Simulation summary

At the r2SCAN+rVV10 level, an unsupported (10-10) nanosheet of 6 cation layers taken from the wurtzite polymorph of ZnO (P6_3mc) (2×1 cell, with 2 H2O taken up on each face per 34 Å² cell) (remark: not checked against measurements) shows a cation-plane spacing d(1–2), numbered from the outermost plane, mean of top and bottom of 2.816 Å, a cation-plane spacing d(2–3), numbered from the outermost plane, mean of top and bottom of 2.802 Å and a cation-plane spacing d(3–4), numbered from the outermost plane, mean of top and bottom of 2.800 Å.
At the ωB97M-V/SMD//B3LYP-D4 level, the first transition state encountered when liquid water cleaves the Ge-Si bond of GeH(GeH3)(SiH3)-SiH3 (a cluster representing SiGe) (3 further explicit waters, in pure water, direct path with no adduct; at this point: Ge-O forms and Ge-Si breaks) shows a Wiberg bond order between the central Ge and the leaving Si of 0.11, an IAO net charge q(Ge) of the central atom of 0.44 e, an intrinsic atomic orbital (IAO) charge of the departing silicon of -0.28 e and a Wiberg bond order of the Ge–O bond being formed of 0.51.
At the rev-vdW-DF2//r2SCAN+rVV10 level, the reaction C2F3O2* + H2O → CF3COOH + OH* at a full inhibitor layer of CF3COOH (bound by CF3COOH + NH2* → C2O2F3* + NH3; 3.4 per nm²) on a-Si3N4 with 4.3 NH2/nm² and 4.3 NH/nm² (1.16 nm² cell) (remark: r2SCAN+rVV10 missed its lab check on layers' densities and losses; its edge-sharing tetrahedra may be unusually reactive; one patch of a glass that a learned potential made; the slab has a lower form) shows a ΔE_rxn (separated reactants → adsorbed products) of -0.77 eV, a reaction energy to the fully separated products, referenced to the separated reactants of -0.06 eV and an energy required to desorb the gaseous product of 0.71 eV.
At the r2SCAN+rVV10 level, H-passivated Si(110) slab, one H per top Si atom, with 1.6 HF per square nanometre adsorbed on it (1.25 nm² cell) (remark: a rebuilt layer, which a real surface needn't reach; from a provisional projection) shows an ICOHP_avg before modification (unbroken backbonds to Si neighbors, lifted surface Si coordinated to 2 added F) of -5.58 eV and an average back-bond ICOHP after modification (intact bonds to Si only, lifted surface Si coordinated to 2 added F) of -5.78 eV.
According to ωB97M-V/SMD//B3LYP-D4 with 12 explicit outer waters, the aqueous equilibrium [Ce(SO4)(H2O)7]⁺ ⇌ [Ce(SO4)(OH)(H2O)6] + H⁺ (ligand, in any protonation state: sulfate) (remark: this method missed its lab check; the method's mean absolute error on like measurements is 1.6 log units) has a pKa (25 °C) of 10.4 and a ΔG°_rxn(25 °C) of 59.1 kJ mol⁻¹.
At the LAK on r2SCAN geometries level, a Zn atom (neighbours O at 1.87, 1.94, 2.04 and 2.28 Å; nearest metal Zn at 2.84 Å; 3.22 Å from the defect) at an O vacancy (charge +1; the missing O was bonded to 1 Ga and 2 Zn; nearest metals Ga at 1.5 Å, Zn at 2.1 Å, Zn at 2.2 Å, Ga at 2.9 Å and Ga at 3.2 Å) in amorphous Ga-Zn oxide (Ga:Zn = 1:1) (remark: a learned potential made the glass; this form is never the stable one in HSE06) shows an integrated s spin density within the atom's PAW sphere of 0.003 electrons, a p spin population ρp inside the atom's PAW sphere of 0.002 electrons and a d contribution to the atomic spin moment inside the PAW sphere of 0.001 electrons.
At the RPBE//rev-vdW-DF2 level, the CH2NH* → CHNH* + H* step on the Si-terminated IrSi(011) slab (axes b < a < c) (remark: not checked against measurements) shows a reaction energy for separately adsorbed reactants and products of -0.18 eV.
According to r2SCAN-D4//ωB97X-D3(BJ), the gas-phase electron-impact dissociative ionization MoCl2(NH2) + e⁻ → Cl⁺ + MoCl(NH2) + 2e⁻ (remark: not checked against measurements) has a 0 K thermochemical limit for the reaction of 17.28 eV.
At the HSE06 level, H at an interstitial site neighboring a N vacancy (H_i–V_N) in hexagonal boron nitride (at the measured lattice, charge +1, spin 1/2, about Cs symmetry, nucleus: H with 1 B at 1.22 Å, part of the defect, 2.07 Å from the atom with the most spin) (remark: this charge is never the stable one) shows an A_iso(¹H) of 163 MHz, a ¹H anisotropic hyperfine constant b (A∥ = a + 2b) of 13.5 MHz, a N↑ − N↓ in the atom's Voronoi cell of 0.128 electrons, a PAW-sphere s spin population of the atom of 0.042 electrons and a p contribution to the site's PAW-sphere spin magnetisation of 0.007 electrons.
At the one-shot HSE06 on r2SCAN+rVV10 orbitals and geometries level, a free-standing (112) film of 8 cation layers cut from tetragonal (P42/nmc) Hf0.5Zr0.5O2 (indexed on a 3.6 × 3.6 × 5.2 Å cell, Hf and Zr in alternate planes, with 3 HF taken up on each face per 37 Å² cell) (remark: not checked against measurements; it may have no barrier to the lower form; rough, as the bare film leaves this phase; only metastable) shows an E_ads per HF on the clean slab (negative if exothermic) of -1.779 eV.
At the transition-state theory on optB88-vdW//r2SCAN+rVV10 level, tetrakis(dimethylamido)hafnium adsorbed on a full inhibitor layer of 3-hexyne (bound by hexyne → C6H9* + ½ H2; 3.4 per nm²) on bare W(110) (1.48 nm² cell) (remark: not checked against measurements; with estimated vibrations) shows a log10[k_des,mol (s⁻¹)] at 150 °C of 9.5, a log10[k_des,mol (s⁻¹)] at 250 °C of 11.4 and a log10[k_des,mol (s⁻¹)] at 350 °C of 12.6.
At the r2SCAN+rVV10 level, a full inhibitor layer of trimethoxy(phenyl)silane (bound by SiPh(OMe)3 → SiC9H13O3* + ½ H2) on clean Mo(110) surface (1.54 nm² cell, 1.3 molecules per nm²) (remark: this method missed its lab check on layers' densities and losses) shows a total reaction energy of the layer divided by its number of molecules of -4.20 eV and a ΔE_rxn for re-adsorbing the most weakly bound molecule of -4.06 eV.
According to harmonic transition-state theory on r2SCAN+rVV10//rev-vdW-DF2, the elementary step CH3CH2CH2* → CH3CH2CH* + H* on the Si-terminated (210) surface of TiSi (cell with b < c < a) (remark: the same calculation in rev-vdW-DF2 missed its lab check on barriers; the barrier may be too low, as DFT didn't follow the whole path) has a log10 of the rate constant of the forward reaction in s⁻¹ at 200 °C of 6.8, a log10 of the rate constant of the forward reaction in s⁻¹ at 300 °C of 7.9, a log10 of the rate constant of the forward reaction in s⁻¹ at 400 °C of 8.6 and a log10 of the reverse rate constant in s⁻¹ at 300 °C, per site at unit coverages of 4.9.
At the r2SCAN + harmonic transition-state theory level, an extra O atom in amorphous Ir45Ta55 (mean over cells, no tunneling) (remark: not checked against measurements; a site's energy may be too low, if the glass itself settled; for H in metallic glasses such barriers are mostly above the measured ones; a learned potential made the glass; may be off by several orders of magnitude) shows a log₁₀ D (D in m²/s) at 25 °C of -43.9, a log₁₀ D (D in m²/s) at 100 °C of -36.4 and a log₁₀ D (D in m²/s) at 400 °C of -23.1.
According to r2SCAN, a Ca substitutional (Ca_Ir) in cubic iridium (Ir) (Fm-3m, no. 225) has a defect relaxation volume (216-site supercell) of 6.1 Å^3, a distance from the point-defect atom to the closest iridium atom of 2.77 Å and a Bader net charge of the calcium atom forming the defect of 1.21 e.
According to r2SCAN, an O atom (bonded to 2 In and 1 Ga at 1.81 to 2.28 Å) in amorphous InGaZnO_x (In/Ga/Zn molar ratio 4/1/1) (defect-free, quenched sample 2) (remark: such values missed their lab check; a learned potential made the glass) has a ¹⁷O QCC (C_Q) of 4.64 MHz and an asymmetry ηQ of the quadrupole coupling tensor of 0.49.
At the B3LYP-D4/C-PCM with 12 explicit outer waters level, the Fe(CN)5(H2O)²⁻ ion in water solution (octahedral, doublet, ligand bound by 5 C; ligand, in any protonation state: cyanide) shows a dav(Fe–C_ligand) of 1.954 Å, a mean Fe–O(aqua) distance of 1.966 Å, a number of hydrogen bonds donated to outer-sphere water molecules of 2 and a number of HOH···solute hydrogen bonds from the outer waters of 8.
According to r2SCAN, an O atom (bonded to 3 Ga; 3.74 Å from the defect) at interstitial H (charge +1; as a hydroxyl; nearest metals Ga at 2.5 Å, Ga at 2.5 Å, Ga at 2.7 Å, Ga at 2.8 Å and Ga at 3.1 Å) in amorphous oxide of In and Ga in the atomic ratio 1:5 (remark: such values missed their lab check; a learned potential made the glass) has a ¹⁷O QCC (C_Q) of 5.85 MHz and an asymmetry ηQ of the quadrupole coupling tensor of 0.45.
At the HSE06 level, monoclinic (P21/c) Hf0.5Zr0.5O2 with Sr on 6.25% of the cation sites and compensating vacancies on 3.12% of the O sites (stress-free, one quasi-random Hf15Zr15Sr2O62 cell) (remark: not checked against measurements) shows a computed bandgap energy (counting any defect levels) of 5.4 eV.
At the LAK on r2SCAN geometries level, an O atom (bonded to 4 Zn; 2.54 Å from the defect) at an O vacancy (charge +2; the missing O was bonded to 2 In and 2 Zn; nearest metals Zn at 2.3 Å, In at 2.4 Å, Zn at 2.5 Å, In at 2.6 Å and Zn at 3.0 Å) in amorphous InGaZnO_x (In/Ga/Zn molar ratio 5/1/6) (remark: such values missed their lab check; a learned potential made the glass) shows a ¹⁷O QCC (C_Q) of 1.83 MHz.
At the r2SCAN+rVV10 level, lone platinum atom on a free-standing one-layer 1H-MoS2 membrane with a top-side S vacancy dimer (where it lands from above) shows a QTAIM charge of Pt of -0.42 e, an atomic moment of platinum by Hirshfeld analysis of 0.00 μ_B, a spin moment of the whole cell (N↑ − N↓) of 0 μ_B and a nearest-neighbor Pt–Mo distance of 2.57 Å.
At the RPBE//rev-vdW-DF2 level, H/CoSi2(110) adlayer system with atomic H on the mixed Co/Si termination (1.21 nm² cell) (remark: not checked against measurements) shows an E_f per adsorbate at 0.8 nm⁻² (average, referenced to H2(g)) of -0.14 eV, an E_f per adsorbate at 4.9 nm⁻² (average, referenced to H2(g)) of -0.21 eV, an E_f per adsorbate at 7.4 nm⁻² (average, referenced to H2(g)) of -0.20 eV, an E_f per adsorbate at 9.9 nm⁻² (average, referenced to H2(g)) of -0.21 eV, an E_f per adsorbate at 12.4 nm⁻² (average, referenced to H2(g)) of -0.18 eV and an E_f per adsorbate at 14.8 nm⁻² (average, referenced to H2(g)) of -0.15 eV.
According to scalar-relativistic r2SCAN, the Na–I pair (neutral atoms, isolated) (lowest electronic state found) has a highest occupied molecular orbital energy at a separation of 0.5 Å of -2.92 eV, a highest occupied molecular orbital energy at a separation of 0.6 Å of -3.19 eV, a highest occupied molecular orbital energy at a separation of 0.7 Å of -4.24 eV, a highest occupied molecular orbital energy at a separation of 0.8 Å of -4.95 eV, a highest occupied molecular orbital energy at a separation of 0.9 Å of -5.07 eV and a highest occupied molecular orbital energy at a separation of 1 Å of -5.10 eV.
According to r2SCAN-D4//ωB97X-D3(BJ), the gas-phase reaction HfCp2Cl2 + B(OH)(OSiH3)2 → Hf(OB(OSiH3)2)Cp2Cl + HCl (second reactant: a molecular model of boron's hydroxyl; surface modeled: silica) (remark: not checked against measurements) has an enthalpy of reaction at 298 K of 19.3 kJ mol⁻¹.